Calculated properties

| Compound | Space group | System | Method | Electron affinity χ [eV] |
|---|---|---|---|---|
| β-ReCl4 | P2/c | (010) surface, ending in 2 Cl over 2 Cl, from the bulk band edges | hybrid DFT (HSE06) | 5.12 |
| tetragonal Sr<sub>2</sub>Ca<sub>2</sub>As<sub>2</sub>O | I4/mmm | (116) slab, top layer half a plane of Sr<sub>2</sub>O, then As, from the bulk band edges | r²SCAN+rVV10 | 2.26 |
| orthorhombic PbAl<sub>2</sub>O<sub>4</sub> | Ama2 | (120) slab, top layer half a plane of O, then O and Al, from the bulk band edges | DFT (r2SCAN) | 2.48 |
| orthorhombic Rb<sub>2</sub>Co<sub>3</sub>S<sub>4</sub> | Ibam | (112) slab, top layer half a plane of Co, then RbS, from the bulk band edges | hybrid DFT (HSE06) | 2.31 |